Simulation summary

Within r2SCAN with HSE06 band edges, Ir on B's site in Al7BN8 in Cm (an ordered alloy, in the growth that favours it most, with chemical potentials relative to the elements of 0 eV for Ir and -1.72 eV for B) (remark: the host itself is unstable; the chemical potentials are unsure; not converged with the cell's size; not checked against measurements) is found to have an E_form at the VBM (q = +2) of -0.66 eV, an E_form at the VBM (q = +1) of 0.69 eV, an E_form at the VBM (q = 0) of 2.67 eV, an E_form at the VBM (q = -1) of 5.80 eV, an E_form at the VBM (q = -2) of 9.75 eV and an E_form at the VBM (q = -3) of 14.26 eV. Within r2SCAN+rVV10 with HSE06 band edges, a W_i center in 3R-molybdenum disulfide (under the most favourable growth conditions for the dopant, Δμ_W = 0 eV relative to the elemental phase) (remark: a lower state may be missing; the defect may not keep this charge in a larger cell; not checked against measurements) is found to have an E_form at the VBM (q = -2) of 7.20 eV. Within r2SCAN with HSE06 band edges, an Au_i center in orthorhombic ordered Mg0.5Zn0.5O in #26 (ordered phase of the alloy, optimal growth conditions for incorporation, Au chemical potential 0 eV relative to its elemental reference) (remark: a lower state may be missing; the defect may not keep this charge in a larger cell; an unsure finite-size correction; not checked against measurements) is found to have an E_form at the VBM (q = +3) of 1.36 eV. Within r2SCAN with HSE06 band edges, a B_i center in cubic ordered ZnSe0.25S0.75 in #215 (ordered phase of the alloy, optimal growth conditions for incorporation, B chemical potential -0.04 eV relative to its elemental reference) (remark: a lower state may be missing; not checked against measurements) is found to have an E_form at the VBM (q = +2) of 1.76 eV, an E_form at the VBM (q = +1) of 2.35 eV, an E_form at the VBM (q = 0) of 4.14 eV, an E_form at the VBM (q = -1) of 6.74 eV, an E_form at the VBM (q = -2) of 10.67 eV and an E_form (EF at midgap) of 3.86 eV.